First-principles data

With r2SCAN, we obtain for La2ZnIrO6 (P21/c) (at 5 GPa) a maximum distance from La to its first-shell neighbors of 2.755 Å and a volumetric strain of -2.751 %.
Calculations on La8Sb3As2S3 (C2/m, no. 12) (+1% strain applied along the [001] axis) with r2SCAN yield a maximum distance from La to its first-shell neighbors of 3.200 Å and a mean ε_trans of -0.284 %.
Calculations on La3FeAl2O9 (Cmmm) with r2SCAN yield a maximum distance from La to its first-shell neighbors of 2.760 Å.
With HSE06, we obtain for La2AgAs2O (C2/m, no. 12) (-0.8% strain applied along the [001] axis) a maximum distance from La to its first-shell neighbors of 2.483 Å and a mean ε_trans of 0.258 %.